DFT results

IrAl (CsCl prototype), Σ3 (112)[1-10] symmetric tilt grain boundary, Cl on Ir site, replacing the least crowded iridium atom, one solute atom for every 0.88 nm² by DFT-r2SCAN (remark: not checked against measurements) → segregation energy relative to a substitutional site in bulk IrAl (negative = favorable segregation) -0.22 eV
Cl substituting for Al at the metastable form of the coincidence interface of IrAl(110) with O-terminated α-quartz SiO2(0001), solute substitution for Al at a distance of 0.6 Å from the interface plane, one solute per 1.27 nm², 10:6 surface-cell coincidence, 0° rotation, strain on SiO2 1.4% and -0.6% by DFT-r2SCAN (remark: not checked against measurements; an idealized interface, with no sites tried inside the SiO2; the partner has distorted; the clean interface may be only metastable; the host has moments that may be an artifact; the solute relaxes over 1 Å off that site) → segregation energy relative to a substitutional site in bulk IrAl (negative = favorable segregation) -3.38 eV